- AgNiSn2 (space group P2_1/m, No. 11): HSE12s D(E) averaged from about 0.2 eV below to about 0.2 eV above EF 0.292 states/eV per atom
- PtTe4Ti (space group P2/m, No. 10): r2SCAN+rVV10 D(E) averaged from about 0.2 eV below to about 0.2 eV above EF 0.516 states/eV per atom
- Ca2ClN2 (space group C2/c, No. 15): HSE06 D(E) averaged from about 0.2 eV below to about 0.2 eV above EF 0.126 states/eV per atom
- Ga5MoNiTa (space group Pmm2, No. 25): WC D(E) averaged from about 0.2 eV below to about 0.2 eV above EF 0.466 states/eV per atom
- Zr2IrAu (space group Pmc21): PBEsol D(E) averaged from about 0.2 eV below to about 0.2 eV above EF 0.611 states/eV per atom
- 1T-titanium diselenide, -0.75% [11-20] uniaxial strain: HSE06+D3(BJ) D(E) averaged from about 0.2 eV below to about 0.2 eV above EF 0.097 states/eV per atom
- Sc2Te3Y (space group P-3m1, No. 164): PBEsol D(E) averaged from about 0.2 eV below to about 0.2 eV above EF 0.665 states/eV per atom
- 1T-niobium disulfide, at 0.5 GPa: LDA D(E) averaged from about 0.2 eV below to about 0.2 eV above EF 0.514 states/eV per atom, average band velocity magnitude at EF 5.120 10⁵ m/s
- Co4PdPt3 (space group P4mm, No. 99), FM state: HSEsol D(E) averaged from about 0.2 eV below to about 0.2 eV above EF 0.384 states/eV per atom, spin polarization P close to the Fermi level -42.24 %, largest atomic spin magnetic moment 2.360 Bohr magnetons
- Co2MnNi (space group I-4m2, No. 119): PBEsol D(E) averaged from about 0.2 eV below to about 0.2 eV above EF 1.400 states/eV per atom, average band velocity magnitude at EF 1.903 10⁵ m/s, spin polarization P close to the Fermi level 29.91 %, largest atomic spin magnetic moment 1.811 Bohr magnetons
- AgNiW2 (space group Pmm2, No. 25), at 4 GPa: rev-vdW-DF2 D(E) averaged from about 0.2 eV below to about 0.2 eV above EF 0.707 states/eV per atom, average band velocity magnitude at EF 3.657 10⁵ m/s
- NaCl-type gallium telluride: vdW-DF-cx D(E) averaged from about 0.2 eV below to about 0.2 eV above EF 0.415 states/eV per atom, average band velocity magnitude at EF 11.03 10⁵ m/s
- anti-CdI2-type Ti2O (space group P-3m1), -3% uniaxial strain along [1-100]: GFN1-xTB (tight binding) D(E) averaged from about 0.2 eV below to about 0.2 eV above EF 2.275 states/eV per atom, average band velocity magnitude at EF 0.781 10⁵ m/s, strain energy 6.565 meV/atom, longitudinal stress in uniaxial tension (+) or compression (−) -5.719 GPa
- Mn3Co4Pb (space group P4/mmm): r2SCAN D(E) averaged from about 0.2 eV below to about 0.2 eV above EF 0.977 states/eV per atom, largest atomic spin magnetic moment 3.429 Bohr magnetons
- AlCu2 (space group C2/c, No. 15): LDA D(E) averaged from about 0.2 eV below to about 0.2 eV above EF 0.292 states/eV per atom
- GeSi5Ti3 (space group C2, No. 5): PBEsol D(E) averaged from about 0.2 eV below to about 0.2 eV above EF 0.420 states/eV per atom